1. Ru (0001), bare, bis(ethylcyclopentadienyl)ruthenium adsorbed on a full inhibitor layer of benzotriazole (bound by benzotriazole → C6H5N3*; 1.9 per nm²), less one molecule per cell,, surface cell area 1.57 nm²: transition-state theory on rev-vdW-DF2//r2SCAN+rVV10 (remark: not checked against measurements; with estimated vibrations) molecular desorption activation energy from the local Arrhenius slope at 250 °C 1.31 eV, base-10 logarithm of the rate constant for desorption of the intact molecule in s⁻¹ at 150 °C 2.8, base-10 logarithm of the rate constant for desorption of the intact molecule in s⁻¹ at 250 °C 5.9, base-10 logarithm of the rate constant for desorption of the intact molecule in s⁻¹ at 350 °C 7.9
2. amorphous Al2O3 with 7.2 OH per nm², tricarbonyl(2,3-dimethylbutadiene)ruthenium adsorbed, 1.11 nm² cell: transition-state theory on rev-vdW-DF2//r2SCAN+rVV10 (remark: not checked against measurements; one patch of a glass that a learned potential made; the slab has a lower form) molecular desorption activation energy from the local Arrhenius slope at 250 °C 0.74 eV, base-10 logarithm of the rate constant for desorption of the intact molecule in s⁻¹ at 150 °C 9.4, base-10 logarithm of the rate constant for desorption of the intact molecule in s⁻¹ at 250 °C 11.1, base-10 logarithm of the rate constant for desorption of the intact molecule in s⁻¹ at 350 °C 12.2, base-10 logarithm of the rate constant for desorption of the intact molecule in s⁻¹ at 450 °C 13.0
3. amorphous Si3N4 with 4.3 NH2 and 4.3 NH per nm², dicarbonyl(cyclopentadienyl)(ethyl)ruthenium adsorbed on a full inhibitor layer of acetic acid (bound by AcOH + NH2* → C2H3O2* + NH3; 4.3 per nm²), 1.16 nm² cell: transition-state theory on r2SCAN+rVV10 (remark: not checked against measurements; one patch of a glass that a learned potential made; the slab has a lower form; with estimated vibrations) molecular desorption activation energy from the local Arrhenius slope at 250 °C 0.73 eV, log10(ν$_{des}$ / s⁻¹) for desorption of the intact molecule at 250 °C 17.9, base-10 logarithm of the rate constant for desorption of the intact molecule in s⁻¹ at 150 °C 9.3, base-10 logarithm of the rate constant for desorption of the intact molecule in s⁻¹ at 250 °C 10.9, base-10 logarithm of the rate constant for desorption of the intact molecule in s⁻¹ at 350 °C 12.1
4. SiOCH model surface of methylated a-SiO$_{2}$ (2.8 Si-CH$_{3}$/nm², 1.4 OH/nm²), tricarbonyl(1,3-cyclohexadiene)ruthenium adsorbed, surface cell area 1.45 nm²: transition-state theory on optB88-vdW//r2SCAN+rVV10 (remark: not checked against measurements; one patch of a glass that a learned potential made; the slab may have a lower form) molecular desorption activation energy from the local Arrhenius slope at 250 °C 0.73 eV, base-10 logarithm of the rate constant for desorption of the intact molecule in s⁻¹ at 150 °C 9.5, base-10 logarithm of the rate constant for desorption of the intact molecule in s⁻¹ at 250 °C 11.2, base-10 logarithm of the rate constant for desorption of the intact molecule in s⁻¹ at 350 °C 12.3, base-10 logarithm of the rate constant for desorption of the intact molecule in s⁻¹ at 450 °C 13.1